Calculated properties

At the PBE0-D3(BJ)/SMD//B3LYP-D4 level, the aqueous cleavage of the Si-Si bond of SiH2-SiH2 in the ring SiH2(SiH2)4 (a cluster model of amorphous silicon) by F⁻ (3 further explicit waters, etchant at 1 mol/L, an alternative to the lowest path found, associative path) (remark: this method missed its lab check; rough, as a constrained structure stands in for a saddle) shows a ΔG‡ at 25 °C (maximum rise in G from the reactants or any prior minimum) of 90.2 kJ mol⁻¹.
At the r2SCAN+rVV10 level, Sc-doped polar orthorhombic ZrO2 (Pca2₁) with Sc on 6.25% of cation sites and charge-compensating vacancies on 1.56% of O sites (film constrained in plane to the (111) net of the polar phase, biaxially strained by +3%, own lowest-energy orientation, alloy modeled by one Zr30Sc2O63 SQS) (remark: not checked against measurements; the best-oriented polar phase is strongly distorted) shows a short lattice constant of the pseudocubic cell of 5.120 angstrom, a length of the middle pseudocubic axis of 5.141 angstrom and a max(apc, bpc, cpc) of 5.322 angstrom.
According to transition-state theory on r2SCAN+rVV10, the reaction [C4H9S]* + MoO2(acac)2 → acac* + [C4H9S]MoO2(acac) (MoO2(acac)2 = bis(acetylacetonato)dioxomolybdenum) at a full inhibitor layer of butanethiol (bound by BuSH → C4H9S* + ½ H2; 5.9 per nm²), less one molecule per cell, on bare Mo(110) (1.54 nm² cell, gas at 10 Pa) (remark: not checked against measurements; from a constrained structure, not a true saddle; with estimated vibrations) has a log10 of the pre-exponential factor for the reaction from the adsorbed state in s⁻¹ at 250 °C of 9.4 and a common logarithm of the forward reaction rate coefficient (per second, from the adsorbed state) at 250 °C of -11.6.
According to r2SCAN, copper (Fm-3m) (under uniaxial strain perpendicular to (111), in-plane lattice parameters fixed) (remark: past the first instability in r2SCAN) has an energy relative to the unstrained structure at 15.8% tensile strain of 164.3 meV/atom, an energy relative to the unstrained structure at 16.5% tensile strain of 176.7 meV/atom, an energy relative to the unstrained structure at 18% tensile strain of 202.0 meV/atom, an energy relative to the unstrained structure at 21% tensile strain of 253.8 meV/atom, an energy relative to the unstrained structure at 24% tensile strain of 305.9 meV/atom and an energy relative to the unstrained structure at 27% tensile strain of 357.4 meV/atom.
According to r2SCAN, H at the Σ5 (310)[001] symmetric tilt grain boundary in fcc Ir (one solute atom per 0.94 nm²) (remark: not checked against measurements) has a surface segregation energy from an interstitial site in bulk Ir, solute at its most stable site on either fracture surface (negative if bound) of -1.87 eV.
According to r2SCAN ΔSCF on r2SCAN+rVV10 geometries, an F atom (bonded to 2 Hf of the surface) of reacted F2 (split into 2 × F (on Hf)) on amorphous HfO2 with 6.7 OH groups/nm² (adsorbed at an areal density of 0.84/nm²) (remark: not checked against measurements; one small patch, and a learned potential made the glass; other products may be lower) has a ΔEB(F 1s) relative to F-bound F in F2 gas of -7.34 eV, a F 1s core-level shift in the initial-state approximation (referenced to F bonded to F in gas-phase F2) of -4.36 eV and a final-state effect on the fluorine 1s core-level shift from fluorine bonded to another F atom in an isolated F2 molecule of -2.98 eV.
At the transition-state theory on CCSD(T)//PBE0-D3(BJ) level, the gas-phase reaction ScEt3 → ScHEt2 + C2H4 (remark: not checked against measurements; the saddle lies below the separated products) shows a lg(k∞/s⁻¹) at T = 200 °C of 3.5, a lg(k∞/s⁻¹) at T = 300 °C of 5.1 and a lg(k∞/s⁻¹) at T = 400 °C of 6.2.
According to LAK on r2SCAN geometries, an O atom (bonded to 2 Ga and 1 Zn; to 2 Ga without the defect; 2.29 Å from the defect) at an O vacancy holding one H (charge +1; as H on metal; the missing O was bonded to 1 Ga and 3 Zn; nearest metals Zn at 1.7 Å, Zn at 1.8 Å, Zn at 2.6 Å, Ga at 3.2 Å and Ga at 3.2 Å) in a-GaZnO (Ga:Zn = 1:1) (remark: such values missed their lab check; a learned potential made the glass; includes a lasting rearrangement of the glass) has an oxygen-17 quadrupolar coupling C_Q of 5.24 MHz.
According to harmonic transition-state theory on r2SCAN+rVV10//rev-vdW-DF2, the reaction RhCl(PF3)2* → Rh(PF3)2* + Cl* on Rh(111) precovered with 10.2 Si per nm² (1.57 nm² cell) (remark: the same calculation in rev-vdW-DF2 missed its lab check on clean surfaces' barriers; an adsorbed state may be short-lived; it may split as it lands; no saddle, as the path falls straight to the products; the slab's lower magnetic state isn't used; may be too fast, as any rise to the separated fragments isn't counted) has a log10 of the forward rate constant in s⁻¹ at 200 °C of 10.6, a log10 of the forward rate constant in s⁻¹ at 300 °C of 10.9 and a log10 of the forward rate constant in s⁻¹ at 400 °C of 11.1.
At the LAK on r2SCAN geometries level, an O atom (neighbours Zn at 1.89 Å (which has 3 O), Zn at 2.01 Å (4 O), Zn at 2.07 Å (4 O), Ga at 2.08 Å (4 O); 2.62 Å from the defect) at an O vacancy (charge +1; the missing O was bonded to 1 Ga and 3 Zn; nearest metals Ga at 1.9 Å, Zn at 2.2 Å, Zn at 2.3 Å, Zn at 2.5 Å and Zn at 3.5 Å) in a-GaZnO (Ga:Zn = 1:2) (remark: not checked against measurements; a learned potential made the glass; it may ionize in a larger cell; this form is never the stable one in HSE06) shows a ¹⁷O Fermi contact term of -115 MHz, a smallest-magnitude ¹⁷O A-tensor principal component of -106 MHz, a principal ¹⁷O hyperfine coupling constant of intermediate magnitude of -106 MHz and a largest-magnitude ¹⁷O A-tensor principal component of -131 MHz.
According to PBEsol on r2SCAN geometries, an additional tantalum atom in the amorphous Ta36Si14N50 matrix (atom relaxed after insertion at the largest voids, unweighted mean over sites) (remark: not checked against measurements; a learned potential made the glass; the glass settled further at some sites) has an E_sol vs. bulk Ta of -0.87 eV.
According to scalar-relativistic Hartree-Fock, an isolated neutral Cl–Cs atom pair (lowest-energy state found, classical scattering from the repulsive branch, as a function of c.m. collision energy) (remark: not checked against measurements) has a σMT(E = 100 eV) of 5.10 Å², a σMT(E = 300 eV) of 2.96 Å², a σMT(E = 1000 eV) of 1.43 Å² and a σMT(E = 3000 eV) of 0.683 Å².
At the ωB97X-D3(BJ) level, the gas-phase ligand exchange MoO2F2 + AlH(CH3)2 → MoH(O)2F + Al(CH3)2F shows a TS entropy at 298 K and 1 bar relative to separated reactants (singlet pathway, step 2 of 2) of -173.5 J/(mol K) and a zero-point part of the activation enthalpy with respect to the separated reactants in step 2 of the 2-step singlet mechanism of 7.9 kJ mol⁻¹.
At the RPBE on r2SCAN geometries level, Cu migration by the vacancy mechanism in WSi2 (I4/mmm) (on W's site, paired with a vacancy of W) (remark: not checked against measurements; an upper bound; activation energies built on it missed their lab check) shows a migration barrier within the (001) plane of 6.52 eV, an upper bound on the migration barrier for three-dimensional diffusion of 7.00 eV and a highest saddle-point energy for solute jumps, relative to the most stable solute–vacancy pair of 2.19 eV.
According to r2SCAN on HSE06 geometries, a H interstitial defect paired with a Cl dopant on an O site in α-aluminium oxide (charge +1, spin 1/2, about C1 symmetry, nucleus: Cl with 4 Al at 2.14 to 2.26 Å, part of the defect, 3.64 Å from the atom with the most spin) (remark: this charge is never the stable one; the isotropic part lacks core polarization; in a test radical the isotropic part was over 25% off the all-electron value) has an isotropic hyperfine parameter A_iso of chlorine-35 of -0.53 MHz and an anisotropic ³⁵Cl hyperfine parameter b (A∥ = a + 2b) of 0.07 MHz.
According to r2SCAN ΔSCF on r2SCAN+rVV10 geometries, a Cl atom (in Cl3W; bonded to W) of the adsorbed product of the step WCl4* → WCl3* + Cl* (earlier: WCl5 dissociates at its bond to Cl) on bare Ru(0001) slab (adsorbed at an areal density of 0.99/nm²) (remark: not checked against measurements; the product may have lower forms) has a Cl 2p3/2 core-electron binding energy shift (ΔCEBE) relative to Cl bound to H in an isolated HCl molecule once the adsorbate-free substrate's work function is added of -4.45 eV, a Cl 2p3/2 initial-state shift vs. H-bound Cl in HCl(g), adsorbate-free surface work function added of -0.51 eV and a screening term in ΔEB(Cl 2p3/2) relative to H-bound Cl in HCl(g), with the adsorbate-free work function φ added to the Fermi-referenced EB of -3.94 eV.